| Compound | Space group | Theory | Theoretical band gap [eV] |
|---|---|---|---|
| YTa2NbO6 | Ama2 | HSE | 2.1 |